First-principles data

clean tungsten (110) surface, pentakis(dimethylamido)tantalum adsorbed on a full inhibitor layer of bis(dimethylamino)dimethylsilane (bound by SiMe2(NMe2)2 → SiC4H12N* + C2H6N*; 1.3 per nm²), cell footprint 1.48 nm² by r2SCAN+rVV10 => shortest distance from the molecule's H to an inhibitor's H 2.12 Å, height of the precursor's Ta above the undisturbed layer's top heavy atom 3.7 Å, net Bader charge of the adsorbed molecule 0.00 e
amorphous Al2O3 with 7.2 OH per nm², bis(cyclopentadienyl)dihydridomolybdenum adsorbed on a full inhibitor layer of bis(dimethylamino)dimethylsilane (bound by SiMe2(NMe2)2 + H* → SiC4H12N* + C2H7N; 1.8 per nm²), 1.11 nm² cell by r2SCAN+rVV10 (remark: one patch of a glass that a learned potential made; the slab has a lower form) => shortest distance from the molecule's H to an inhibitor's H 2.22 Å, height of the precursor's Mo above the undisturbed layer's top heavy atom 2.2 Å, net Bader charge of the adsorbed molecule 0.00 e
bare Ru(0001), (1-ethyl-1,4-cyclohexadiene)(ethylbenzene)ruthenium adsorbed on a full inhibitor layer of butanethiol (bound by BuSH → C4H9S* + ½ H2; 5.7 per nm²), less one molecule per cell,, 1.57 nm² cell by r2SCAN+rVV10 => shortest distance from the molecule's H to an inhibitor's H 2.17 Å, height of the precursor's Ru above the undisturbed layer's top heavy atom 2.2 Å, net Bader charge of the adsorbed molecule 0.01 e
bare (100) face of TiN, bis(ethylcyclopentadienyl)ruthenium adsorbed on a full inhibitor layer of butyltrihydroxysilane (bound by Si(nBu)(OH)3 → SiC4H11O3* + ½ H2; 5.6 per nm²), less one molecule per cell,, cell footprint 1.78 nm² by r2SCAN+rVV10 => shortest distance from the molecule's H to an inhibitor's H 2.13 Å, height of the precursor's Ru above the undisturbed layer's top heavy atom 2.6 Å, net Bader charge of the adsorbed molecule 0.01 e